Simulation summary

Q: What does ωB97X-D3(BJ) give for gaseous Cu(CO) (name: carbonylcopper)?
A: The zero-point energy correction is 0.160 eV.

Q: What does rev-vdW-DF2 give for the reaction CH2OH* → HCHO* + H* on Al/Sc-terminated Al3Sc(111) (remark: this method missed its lab check)?
A: The forward barrier E_a,fwd, referenced to the adsorbed reactant is 0.57 eV.

Q: What does r²SCAN+rVV10//rev-vdW-DF2 give for cyclo-CH2CH2CH2CH2CH2CH2CH2CH2 adsorbed on Rh(111) (remark: the same calculation in rev-vdW-DF2 missed its lab check; the slab's lower magnetic state isn't used)?
A: The E_ads (negative if bound) is -1.13 eV and the formation energy ΔE_f with respect to gaseous CH4 and H2 is 5.05 eV.

Task: estimate the ωB97M-V//PBE0-D3(BJ) result for the gas-phase reaction Mo(iPrCp)2H2 + NH3 → Mo(iPrCp)H2(NH2) + iPrCpH (remark: not checked against measurements; the saddle lies below the separated products; the functionals disagree widely; the barrier from the reactants' complex may be much higher).
Answer: enthalpy of activation at 298 K (one step, relative to separated reactants) 217.0 kJ mol⁻¹, apparent Gibbs free energy barrier of the single step at 298 K and 1 bar, relative to infinitely separated reactants 265 kJ mol⁻¹, apparent Gibbs free energy barrier of the single step at 500 K and 1 bar, relative to infinitely separated reactants 299 kJ mol⁻¹ and apparent Gibbs free energy barrier of the single step at 700 K and 1 bar, relative to infinitely separated reactants 331 kJ mol⁻¹